First-principles data

r²SCAN run on Ba4AgIn intermetallic (P4/mmm) finished: σ_abs/V for a small spherical nanoparticle in water at λ = 400–700 nm = 36 μm²/μm³, σ_abs/V for a small spherical nanoparticle in water at λ = 700–1350 nm = 8.8 μm²/μm³